DFT results

compound	space group	theory	surface energy per unit area [J m-2]
BaCu6Th2(0001) slab	P6/mmm	r²SCAN	0.84